Simulation summary

[DFT-PBEsol] AuCuMg₈O₁₀ [P4/m] (remark: doubtful: the cell and its end members may not have kept one structure): ΔE_mix vs. I4/m Mg₄CuO₅ and I4/m Mg₄AuO₅ = 8.775 meV atom⁻¹